Computed values

| compound | symmetry | system | method | result |
|---|---|---|---|---|
| B3NP2 | Imm2 | -1.5% uniaxial strain along [010] | DFT-r2SCAN | longest B bond length in the first coordination shell 1.743 angstrom; mean lateral strain ε_lat 0.194 % |
| triclinic KB3S5 | P1 | ε_[010] = -1.2%, uniaxial | DFT-HSE06 | longest B bond length in the first coordination shell 1.950 angstrom; mean lateral strain ε_lat 0.418 % |
| orthorhombic TiAgB | Cmcm | - | DFT-r2SCAN | longest B bond length in the first coordination shell 1.758 angstrom |
| β-WB | Cmcm | +2.4% uniaxial strain along [010] | DFT-r2SCAN | longest B bond length in the first coordination shell 1.852 angstrom; mean lateral strain ε_lat -0.799 % |
| orthorhombic AlB2N3 | Imm2 | under 5 GPa | DFT-r2SCAN | longest B bond length in the first coordination shell 1.628 angstrom; volumetric change -1.566 % |
| orthorhombic CoB | Pnma | under biaxial strain of -3% in the (010) plane | DFT-r2SCAN | longest B bond length in the first coordination shell 2.126 angstrom; lattice strain Δd/d0 of the (010) planes 2.802 % |
| CrB-type NbB | Cmcm | under biaxial strain of -1.6% in the (001) plane | DFT-r2SCAN | longest B bond length in the first coordination shell 1.897 angstrom; lattice strain Δd/d0 of the (001) planes 0.844 % |
| orthorhombic CdB2O4 | Cccm | ε_[100] = -1.6%, uniaxial | DFT-r2SCAN | longest B bond length in the first coordination shell 1.494 angstrom; mean lateral strain ε_lat 0.282 % |